Calculated properties

Formula, Symmetry, Method, Remark, Formation enthalpy [eV atom⁻¹]
LaScTa2O8, I-4, WC, doubtful: it includes the strain energy of another functional's geometry, -3.17
Ba2SnTiO6, Amm2, LAK, doubtful: it includes the strain energy of another functional's geometry, -2.97
MoVS3Te, Pmn21, r2SCAN+rVV10, doubtful: it includes the strain energy of another functional's geometry, -0.84
Mo5As4, I4/m, SCAN, doubtful: it includes the strain energy of another functional's geometry, -0.31
LiNbO3-type zinc metastannate, -, PBE, -, -1.39
SrCaTi2O6, P4/mmm, PBE, -, -3.09
TiCd, Pm-3m, r²SCAN, -, 0.06
PtSeTe, P3m1, LDA, -, -0.41
Ru7Ni, P4/mmm, vdW-DF, doubtful: it includes the strain energy of another functional's geometry, 0.54
Th2AlH4, I4/mcm, r2SCAN+SOC, -, -0.51
ordered TiSSe0.5Te0.5, P3m1, PBE, doubtful: it includes the strain energy of another functional's geometry, -0.99
BaSrCaMgSi2O8, P3m1, r²SCAN, doubtful: it includes the strain energy of another functional's geometry, -3.28